DFT results

According to ωB97X-D3(BJ), gaseous InH2(OH)⁻ (doublet, anion of: dihydrido(hydroxo)indium) has a shortest In-H distance (center to ligand) of 1.784 Å, a longest In-H distance (center to ligand) of 1.800 Å, a In-O distance of 2.096 Å, a H-In-H angle of 114 degrees, a smallest H-In-O angle of 105 degrees and a largest H-In-O angle of 106 degrees.